First-principles data

Compound	Case	Method	Remark	Result
otherwise H-covered Si(001)-2×1	reaction C2H4(g) → C2H4* (addition to dangling bonds; one C atom bonds to each site) at the two atoms of one dimer (bare Si and bare Si), 2.36 nm² cell	transition-state theory on HSE06-D3(BJ)//r2SCAN+rVV10 with a CCSD(T) cluster correction	r2SCAN+rVV10 missed its lab check on barriers	log10 of the rate constant of crossing the barrier in s⁻¹ (from the adsorbed state, 800 °C) 11.6; log10 of the rate constant of crossing the barrier in s⁻¹ (from the adsorbed state, 1000 °C) 11.7
H-terminated Si(001)-(2×1) with one subsurface Ge atom directly below the reaction site	reaction Si3H8(g) + H* → SiH3* + Si2H6(g) (exchange with a surface group; the molecule's Si atom gives one of its own H atoms to the leaving group, and takes the surface's) at a surface Si atom, 2.36 nm² cell	transition-state theory on ωB97M-V//r2SCAN+rVV10	not checked against measurements; a higher saddle may lie on the way; a lower path may exist	log10 of the rate constant of crossing the barrier in s⁻¹ (from the adsorbed state, 800 °C) 3.7; log10 of the rate constant of crossing the barrier in s⁻¹ (from the adsorbed state, 1000 °C) 5.1
OH-terminated α-cristobalite SiO2(101), 4.9 single SiOH/nm²	reaction O-H* + Si2Cl6 → O-Si(SiCl3)Cl2* + HCl (first ligand exchange; SiCl3 = trichlorosilyl), 1.63 nm² cell	transition-state theory on HSE06-D3(BJ)//r2SCAN+rVV10	r2SCAN+rVV10 missed its lab check on barriers	log10 of the rate constant of crossing the barrier in s⁻¹ (from the adsorbed state, 300 °C) 6.0; log10 of the rate constant of crossing the barrier in s⁻¹ (from the adsorbed state, 400 °C) 6.8